{"compound": "Na2ZnTiS4 (sodium zinc titanium sulfide)", "space_group": "I-4", "system": "interstitial Cu (Cu_{i})", "method": "DFT-r2SCAN", "remark": "may include the filling of a band", "binding energy for single-Cu insertion [eV]": -0.83}
{"compound": "Al2Cr3O12", "space_group": "R-3", "system": "interstitial Cu", "method": "DFT-r2SCAN", "binding energy for single-Cu insertion [eV]": -0.16, "volume occupied by a single inserted Cu atom [Å3]": -0.2, "ΔM_tot of the cell on adding one Cu atom [μB]": 1}